Calculated properties

We ran HSE06 on r2SCAN geometries on an O atom (bonded to 1 In, 1 Ga and 1 Zn; 2.94 Å from the defect) at interstitial H (charge -1; as H on metal; nearest metals Zn at 1.7 Å, Ga at 1.8 Å, Ga at 3.0 Å, Zn at 3.3 Å and Ga at 3.3 Å) in a-InGaZnO₄ model prepared by cooling at 3 K/ps (remark: such values missed their lab check; a learned potential made the glass; usually not the lowest form at this charge; includes a lasting rearrangement of the glass) and found that its nuclear quadrupole coupling constant C_Q of ¹⁷O is 5.34 MHz.